First-principles data

Fe$_2$ScIn$_3$S$_8$ (R-3m)
functional: RPBE
DOS within ~0.4 eV of E$_F$: 0.371 states/eV per atom
spin polarization near E$_F$: -98.71 %
maximum site-projected spin moment: 3.195 μB

ordered Ge$_{0.125}$Si$_{0.875}$C (P3m1), under uniaxial strain of -1% in the [0001] direction
functional: PBE0@PBE
calculated E$_g$: 3.59 eV

ZrNb$_7$N$_8$ (Cmmm)
functional: PET-OMAD-S (machine-learned potential)
compression modulus: 296 GPa

InGaAl2N4 (P-42m), -1% uniaxial strain along [100]
functional: HSE06@PBE
calculated E$_g$: 2.90 eV

Zn2SO (Cm), +3% shear strain between [001] and [100]
functional: PBEsol
effective mass of electrons: 0.16 m₀

LuInGa2O6 (R3), -0.8% biaxial strain in the (0001) plane
functional: PET-MAD-S 1.6 (machine-learned potential)
strain energy: 1.739 meV/atom
mean in-plane normal stress in the tension-positive convention: -3.115 GPa

CoAu2Cu (C2/m), at 3 GPa
functional: PBEsol
volume per atom: 14.3 Å3/atom

Hg$_6$S$_2$Se$_3$Te (P3m1)
functional: Stillinger-Weber (force field)
remark: without LO-TO splitting
ω$_{max}$(Γ): 333 cm-1

TiHfGe2Si2 (C2), on the lattice of TiTaGe2Si2
functional: optB88-vdW
DOS within ~0.2 eV of E$_F$: 0.341 states/eV per atom

h-BN (P6$_3$/mmc), +2.4% biaxial strain in (0001), no Poisson relaxation
functional: non-SCC DFTB+LJ (tight binding)
effective mass of electrons: 0.62 m₀

Mg$_3$CdZn$_2$Se$_6$ (P3m1)
functional: PBE
minimum optical phonon frequency ω$_{min}$ at the Γ point (imaginary modes negative): 26.15 cm-1

ordered In$_{0.5}$Al$_{0.5}$Sb (Cm), +1% biaxial strain in (100), no Poisson relaxation
functional: PBE
DOS within ~0.2 eV of E$_F$: 0.451 states/eV per atom
strain energy: 1.595 meV/atom
mean in-plane normal stress in the tension-positive convention: 1.131 GPa

MgSnO$_2$ (P2$_1$/m)
functional: vdW-DF-cx
volume per atom: 16.3 Å3/atom

trigonal Se (P3$_1$21)
functional: r2SCAN+D3(BJ)
minimum optical phonon frequency ω$_{min}$ at the Γ point (imaginary modes negative): 106.5 cm-1

Ti4Se5Te3 (Pm), on the lattice of Mo4Se5Te3
functional: HSEsol
calculated E$_g$: 0.00 eV

Nb2W2S7Se (P3m1)
functional: PBE+D3(BJ)
volume per atom: 18.3 Å3/atom